First-principles data

O at the asymmetric grain boundary (Σ75, 52.2°, (3 -4 0)/(2 -11 10)) in face-centered cubic Ir, lowest-energy decoration found, 5.41 solute atoms per nm²; r2SCAN (remark: the solute changed the boundary's structure; a lower structure may exist); shortest O-Ir distance 1.87 Å; mean Bader charge of the O solute atoms -0.82 e; mean Voronoi volume of the O solute atoms 13.5 Å³